BaHfK2SSe3 [P1] by AM05 -> average electron effective mass 0.98 m_e
BeMnO4Zn2 [I-42m], -0.8% uniaxial strain along [110] by CAM-B3LYP -> total magnetic moment per atom 0.62 Bohr magnetons per atom
AlCuZn2 [Pmm2] by LDA -> atomic volume 13.1 Å³ per atom
BeZn4Se3Te2 [Imm2] by PBEsol -> incompressibility 61 GPa
ordered Mg0.75Zn0.25Te [P-43m] by r2SCANh -> atomic volume 32.3 Å³ per atom
W3MoSe8 [P-6m2], +2.4% biaxial strain in the (0001) plane by PBE0 -> calculated min. direct gap 2.184 eV
Al2AsBP2 [P3m1], -1.5% biaxial strain in the (10-10) plane by PBEsol (remark: without LO-TO splitting) -> ω_max(Γ) 713 cm⁻¹
Ni4PdSr [P-6m2] by HSE12s (remark: doubtful: the run may have ended in a false, metastable or unconverged electronic or spin state) -> atomic volume 17.4 Å³ per atom
BaO8Sb2Sn [P-3m1] by r2SCAN (remark: doubtful) -> harmonic mean of the directional hole effective masses 2.123 m_e
AlLa2Te [Cmcm], on the lattice of La2InTe by r2SCAN -> electronic DOS in a window of about ±0.2 eV centered on the Fermi energy 0.686 states/eV per atom
NiAs-type AlAs [P63/mmc] by LDA -> electronic DOS in a window of about ±0.2 eV centered on the Fermi energy 0.214 states/eV per atom, average vF 6.564 10⁵ m/s
greenockite (cadmium sulfide) by M06 -> calculated min. direct gap 2.669 eV; vs experimental value: band gap = 2.42 eV (bulk)